{"formula": "natrotantite (Na2Ta4O11)", "xc": "PBE", "a [Å]": 6.268, "cell parameter along the c axis [Å]": 37.000, "observed": "a = 6.209, c = 36.609 Å (natrotantite)"}